[PBEsol on HSE06 geometries] zinc-blende GaP in F-43m, Os on Ga's site, charge 0, spin 1/2, about C3v symmetry, nucleus: P with 1 Os at 2.30 Å and 3 Ga at 2.37 Å, 2.3 Å from the atom with the most spin (remark: the isotropic part lacks core polarization; in a test radical the isotropic part was over 25% off the all-electron value): ³¹P Fermi contact hyperfine constant = 80.5 MHz, anisotropic part of the ³¹P hyperfine tensor, (A∥ − a_iso)/2 = 29.4 MHz
[DFT-HSE06] ZB InP, Ga_P, charge +3, spin 1/2, about Cs symmetry, nucleus: P with 4 In at 2.51 to 2.58 Å, 4.52 Å from the atom with the most spin, mean of 2 alike (remark: this charge is never the stable one; the isotropic part lacks core polarization): ³¹P Fermi contact hyperfine constant = 33.8 MHz, anisotropic part of the ³¹P hyperfine tensor, (A∥ − a_iso)/2 = 15.7 MHz